Computed values

MgInF5 (C2/c)
functional: DFT (r2SCAN)
electronic permittivity: 2.11
lowest optical vibration at Γ: 53 cm⁻¹
highest vibration at Γ, with the longitudinal shift: 680 cm⁻¹

Sc2Ge3O9 (P63/mcm)
functional: DFT (r2SCAN)
electronic permittivity: 3.53
lowest optical vibration at Γ: 42 cm⁻¹
highest vibration at Γ, with the longitudinal shift: 985 cm⁻¹

Sb2Si3O9 (P63/m)
functional: DFT (r2SCAN)
electronic permittivity: 3.21

orthorhombic dicadmium stannate
functional: DFT (r2SCAN)
electronic permittivity: 4.73
lowest optical vibration at Γ: 77 cm⁻¹
highest vibration at Γ, with the longitudinal shift: 610 cm⁻¹

Zn3W2O9 (P21/m)
functional: hybrid DFT (HSE06)
electronic permittivity: 3.04
lowest optical vibration at Γ: 21 cm⁻¹
highest vibration at Γ, with the longitudinal shift: 1046 cm⁻¹

As2O3 (arsenious oxide) (P21)
functional: DFT (r2SCAN)
electronic permittivity: 3.65

LaB3O6 (C2/c)
functional: hybrid DFT (HSE06)
electronic permittivity: 3.02
lowest optical vibration at Γ: 101 cm⁻¹
highest vibration at Γ, with the longitudinal shift: 1570 cm⁻¹

Ac3CoO6 (Cmc21)
functional: HSE06, on the structure from r2SCAN
electronic permittivity: 3.96

cubic LaAlO3 (Pm-3m)
functional: hybrid DFT (HSE06)
electronic permittivity: 4.22
lowest optical vibration at Γ: 148 cm⁻¹
highest vibration at Γ, with the longitudinal shift: 756 cm⁻¹
experiment: LaAlO3 (phase not stated): electronic permittivity 4

Ba3SiO5 (I4/mcm)
functional: DFT (r2SCAN)
electronic permittivity: 3.55
lowest optical vibration at Γ: 43 cm⁻¹
highest vibration at Γ, with the longitudinal shift: 953 cm⁻¹

LuTa3O9 (P21/m)
functional: DFT (r2SCAN)
electronic permittivity: 4.91
lowest optical vibration at Γ: -33 cm⁻¹
highest vibration at Γ, with the longitudinal shift: 956 cm⁻¹

MgSnO3 (magnesium metastannate) (R3c)
functional: DFT (r2SCAN)
electronic permittivity: 3.74
lowest optical vibration at Γ: 195 cm⁻¹
highest vibration at Γ, with the longitudinal shift: 728 cm⁻¹

LaY3Sc4O12 (Pm)
functional: hybrid DFT (HSE06)
electronic permittivity: 4.13
lowest optical vibration at Γ: 97 cm⁻¹
highest vibration at Γ, with the longitudinal shift: 705 cm⁻¹

CaNdMnTiO6 (Pc)
functional: HSE06, on the structure from r2SCAN+U
electronic permittivity: 5.00

Ca2Mn3O8 (C2/m)
functional: HSE06, on the structure from r2SCAN
electronic permittivity: 4.85

YTa7O19 (yttrium heptatantalate) (P-6c2)
functional: DFT (r2SCAN)
electronic permittivity: 5.06
lowest optical vibration at Γ: 42 cm⁻¹
highest vibration at Γ, with the longitudinal shift: 991 cm⁻¹